Computed values

DD-PBE0 on HSE06 geometries run on diamond cubic Si, substitutional indium neighboring substitutional gold, charge +1, spin 1/2, about Cs symmetry, nucleus: Si with 4 Si at 2.35 to 2.36 Å, 3.73 Å from the atom with the most spin, mean of 2 alike (remark: the isotropic part lacks core polarization) finished: ²⁹Si isotropic hyperfine coupling constant = -10.9 MHz, b(²⁹Si) (A∥ = a + 2b) = -3.87 MHz
HSE run on 4H-SiC (P6_3mc), vanadium dopant on a silicon site neighboring a phosphorus dopant on a silicon site, 4H polytype, charge 0, spin 1, on the quasi-cubic site of Si and the quasi-cubic site of Si, about C1 symmetry, nucleus: Si with 4 C at 1.85 to 1.90 Å, 3.04 Å from the atom with the most spin (remark: the isotropic part lacks core polarization) finished: ²⁹Si isotropic hyperfine coupling constant = -15.8 MHz, b(²⁹Si) (A∥ = a + 2b) = -0.85 MHz